Within hybrid DFT (HSE06), K4H2SeSI2 (Pm) (remark: doubtful: it includes the strain energy of another functional's geometry) is found to have a ΔH_mix relative to K₂HSI (P21/m) and K₂HSeI (P21/m) of 1.323 meV per atom.